Calculated properties

Formula, Symmetry, Functional, Cell volume per atom [Å³ per atom]
ordered In₀.₅Al₀.₅Sb, "P6̄m2, hexagonal", DFT-PBEsol, 30.7